Simulation summary

| Crystal | Space group | Method | Result |
|---|---|---|---|
| Ca-Fe-Ga compound CaFe$_6$Ga$_6$ | Immm | r²SCAN | largest spin moment within a sphere 2.51 μB; best other order less best altermagnet -99 meV per magnetic atom |
| Ti-Ru-Ga compound Ti$_2$RuGa$_2$ | P4/mbm | r²SCAN | reflectance (450 nm) 57 %; reflectance (550 nm) 57 %; reflectance (633 nm) 55 %; reflectance (650 nm) 56 % |
| C$_{14}$H$_{12}$ClNO$_3$ | P$\bar{1}$ | r²SCAN+rVV10 | electrons per atom (filled shells, C 2p) 2.7; band centre from the valence band top (filled shells, C 2p) -5.04 eV; electrons per atom (filled shells, H 1s) 0.7; band centre from the valence band top (filled shells, H 1s) -5.55 eV; electrons per atom (filled shells, O 2p) 4.5; band centre from the valence band top (filled shells, O 2p) -3.68 eV |
| Na$_3$LiZnTeO$_6$ | C2 | r²SCAN | distance to the next valence band 0.01 eV |